H_fcc/Ru(0001) at θ_H = 1, C atom (in C11H24N3Zr, which has no bond to the surface; bonded to 3 H and N; C-N 1.45 Å; one of 5 alike) of reacted ZrCp(NMe2)3 (turned into C11H24N3Zr (with H from the slab, with no bond to the surface)), surface coverage 0.99 nm⁻²
functional: r²SCAN ΔSCF on r²SCAN+rVV10 geometries
remark: its lab check passed, but had no case like this; other products may be lower; the hole is probably overscreened in this small cell; a charge-transfer final state, so the main line may lie higher
core-level C 1s binding energy (from the Fermi level, calibrated to one measured line): 286.65 eV